First-principles data

CsMgNbO₄ (F4̄3m, no. 216) | DFT-r2SCAN | formation energy -2.7 eV per atom
CaGaN (P4/nmm, no. 129) | DFT-r2SCAN | formation energy -0.9 eV per atom
rock-salt CaO (Fm-3m) | DFT-r2SCAN | formation energy -3.2 eV per atom [measured: formation enthalpy = -635.1 kJ/mol (cubic, 298 K)]
NdIr₂Si₂ (P4/nmm, no. 129) | DFT-r2SCAN | formation energy -1.1 eV per atom